First-principles data

Calculations on Cu11Mg4O15 [#25] with r2SCAN+U yield a distance to the convex hull of 34 meV atom⁻¹ and a density of 5.78 g cm⁻³.

Calculations on RhRuNbO6 [P-31c] with r²SCAN yield a formation energy of -1.72 eV/atom.

With r²SCAN, we obtain for Bi2TeO6 [#64] a mean net atomic charge of Bi from Bader analysis of 2.01 e, a mean net atomic charge of Te from Bader analysis of 3.46 e and a mean net atomic charge of O from Bader analysis of -1.25 e.

With HSE06, we obtain for TlWBr3Cl3 [#8] a maximum absolute site-projected moment within W spheres of 0.59 μ_B.